According to TASK, a C vacancy near the interface of SiO2 on 4H-SiC(11-20) (at a depth of 3.8 Å in the 4H-SiC from interface 2, site bound to 4 Si) (remark: one site in one model; a metastable level in HSE06; includes a wider rearrangement of the stack; the carrier is trapped on other atoms nearby; the same calculation in HSE06 missed its lab check) has an Et − Ev (-1/-2), 4H-SiC of 2.17 eV.